First-principles data

When an O atom (bonded to 1 In, 1 Ga and 2 Zn; 3.55 Å from the defect) at interstitial H (charge -1; as H on metal; nearest metals Ga at 1.6 Å, Ga at 2.6 Å, In at 2.7 Å, Zn at 2.9 Å and Ga at 3.0 Å) in am-InGaZnO4 is calculated with LAK on r²SCAN geometries (remark: such values missed their lab check; a learned potential made the glass; usually not the lowest form at this charge), the nuclear quadrupole coupling constant C_Q of ¹⁷O is 3.50 MHz.